p(2×2) asymmetric-dimer phase of bare Si(100), band of the antisymmetric deformation of CH3 bonded to Si (6 modes per cell) at the reacting site after the step SiMe3Cl → SiMe3* + Cl*, slab model with a cell area of 1.2 nm²; PBEsol (remark: not checked against measurements; the product may have lower forms; rough, from few k-points); integrated IR absorption intensity per cell, summed over both in-plane polarisations 58 km/mol